First-principles data

## CH2C(CH)OH/Ir(111) adsorption system
optB88-vdW//rev-vdW-DF2 results
remark: the same calculation in rev-vdW-DF2 missed its lab check
formation energy (against CH4(g), H2O(g) and H2(g)): 2.56 eV

## pristine Si–Co–Si trilayer-terminated CoSi2(111), reaction MoO2Cl2 → MoO2Cl* + Cl*, at a gas pressure of 10 Pa, in a 1.10 nm² simulation cell
transition-state theory on optB88-vdW//r2SCAN+rVV10 results
remark: r2SCAN+rVV10 missed its lab check on sticking probabilities; a higher saddle may lie on the way; other bonds change too
log10 of the reverse rate constant in s⁻¹ (250 °C): 12.4